Computed values

Q: What does transition-state theory on PBEsol with r2SCAN+rVV10's prefactor give for a single Cu adatom at an A step (with a square microfacet), with Bi in every second site of its edge, of Cu(111) (remark: the same calculation in r2SCAN+rVV10 missed its lab check on barriers; the adatom is metastable, as it's lower once it enters or rearranges the surface; the added element's arrangement is assumed; the prefactor is assumed, and may be tenfold off)?
A: The exchange rate per path for step descent at 25 °C is 260000 s⁻¹, the exchange rate per path for step descent at 100 °C is 6.3e+06 s⁻¹, the exchange rate per path for step descent at 250 °C is 2.4e+08 s⁻¹ and the exchange rate per path for step descent at 400 °C is 1.8e+09 s⁻¹.

Q: What does transition-state theory on r2SCAN+rVV10 with PBEsol's prefactor give for a single Ru adatom at an Mn-decorated B step of Ru(0001) (triangular microfacet, Mn in every third edge site) (remark: this method missed its lab check on barriers; the program warned about an electronic state; functionals disagree on its spin; the added element's arrangement is assumed; the prefactor is assumed, and may be tenfold off)?
A: The exchange rate per path for step descent at 25 °C is 7.2e+08 s⁻¹, the exchange rate per path for step descent at 100 °C is 4e+09 s⁻¹, the exchange rate per path for step descent at 250 °C is 2.8e+10 s⁻¹ and the exchange rate per path for step descent at 400 °C is 8.4e+10 s⁻¹.

Task: estimate the transition-state theory on PBEsol with r2SCAN+rVV10's prefactor result for a single Cu adatom at a close-packed step of Mo(110) (remark: the same calculation in r2SCAN+rVV10 missed its lab check on barriers; the prefactor is assumed, and may be tenfold off).
Answer: exchange rate per path for step descent at 25 °C 8e-06 s⁻¹, exchange rate per path for step descent at 100 °C 0.022 s⁻¹, exchange rate per path for step descent at 250 °C 180 s⁻¹ and exchange rate per path for step descent at 400 °C 27000 s⁻¹

Task: estimate the transition-state theory on RPBE with PBEsol's prefactor result for an isolated Rh adatom at an Si-alloyed A-type step edge on Rh(111) (Si in alternate edge sites) (remark: the same calculation in r2SCAN+rVV10 missed its lab check on barriers; the adatom is metastable, as it's lower once it enters or rearranges the surface; the added element's arrangement is assumed; the prefactor is assumed, and may be tenfold off; only a scale, as the barrier is under 3 kT).
Answer: exchange rate per path for step descent at 100 °C 1.2e+11 s⁻¹, exchange rate per path for step descent at 250 °C 2.7e+11 s⁻¹ and exchange rate per path for step descent at 400 °C 4.2e+11 s⁻¹

Q: What does transition-state theory on PBEsol with r2SCAN+rVV10's prefactor give for an isolated Ir adatom at an Ag-alloyed A-type step edge on Ir(111) (Ag in alternate edge sites) (remark: the same calculation in r2SCAN+rVV10 missed its lab check on barriers; the adatom is metastable, as it's lower once it enters or rearranges the surface; the added element's arrangement is assumed; the prefactor is assumed, and may be tenfold off)?
A: The exchange rate per path for step descent at 25 °C is 1700 s⁻¹, the exchange rate per path for step descent at 100 °C is 130000 s⁻¹, the exchange rate per path for step descent at 250 °C is 1.7e+07 s⁻¹ and the exchange rate per path for step descent at 400 °C is 2.5e+08 s⁻¹.